Computed values

| Compound | Space group | Case | Functional | Isotropic ¹³C hyperfine coupling a [MHz] | Axial ¹³C hyperfine coupling b (A∥ = a + 2b) [MHz] | Net spin on the atom (in its Voronoi cell) [electrons] | Net s spin on the atom (in its PAW sphere) [electrons] | Net p spin on the atom (in its PAW sphere) [electrons] |
|---|---|---|---|---|---|---|---|---|
| 4H-SiC | #186 | Si–Mg complex (SiC–MgSi), 4H polytype, charge -1, spin 1/2, on the quasi-cubic site of C and the quasi-cubic site of Si, about C3v symmetry, nucleus: C with 4 Si at 1.87 to 1.90 Å, 3.26 Å from the atom with the most spin, mean of 3 alike | HSE06 | 14.5 | 2.69 | 0.027 | 0.002 | 0.014 |